Calculated properties

formula & space group & case & functional & mean outward relaxation of the nearest neighbours around the defect [Å] & displacement d$_{max}$ of the most displaced host atom [Å] \\
\hline
filled skutterudite Co$_{4}$Sb$_{12}$Sn & - & neutral $\mathrm{Sb_{Co}}$ center, 34-site supercell & r2SCAN & 0.306 & 0.324 \\
Ge$_{4}$IrRh$_{3}$ & Pm, no. 6 & neutral $\mathrm{Ge_{Ir}}$ center, 32-site supercell & r2SCAN & 0.180 & 0.298 \\
CoCu$_{2}$Pt$_{3}$ & Pmm2, no. 25 & neutral $\mathrm{Va_{Co}}$ center, 36-site supercell & r2SCAN & -0.011 & 0.078 \\
CGaNbTi & P6$_{3}$mc, no. 186 & neutral $\mathrm{Va_{Ga}}$ center, 32-site supercell & r2SCAN & -0.012 & 0.077 \\
At$_{3}$Cd & C2, no. 5 & neutral $\mathrm{Va_{At}}$ center (site 1 of 4), 32-site supercell & r2SCAN & -0.387 & 0.911 \\
Co$_{2}$Fe$_{3}$ & I4/mmm, no. 139 & neutral $\mathrm{Co_{Fe}}$ center (next to 8 Co), 25-site supercell & r2SCAN & -0.007 & 0.007 \\
POF & P21 & neutral O vacancy, 36-atom cell & HSE06+D3 & -0.303 & 0.827 \\
CaB2O4 & P1 & neutral O vacancy (site 4 of 4), 28-atom cell & HSE06 & -0.231 & 0.724 \\
MoSiC2 & R3m & neutral Mo vacancy (site 1 of 2), 32-atom cell & r2SCAN & 0.153 & 0.236 \\
ScZrTi2P2 & I4mm & neutral Ti vacancy, 30-atom cell & r2SCAN & -0.073 & 0.221 \\
ordered Mg$_{0.5}$Zn$_{1.5}$SnO$_{4}$ & C2/m, no. 12 & neutral $\mathrm{Va_{Sn}}$ center, 28-site supercell & r2SCAN & 0.211 & 0.284 \\
Bi$_{3}$Fe$_{4}$LaO$_{12}$ & Pm, no. 6 & neutral $\mathrm{Va_{Bi}}$ center (site 3 of 3), 40-site supercell & r2SCAN & 0.212 & 0.332 \\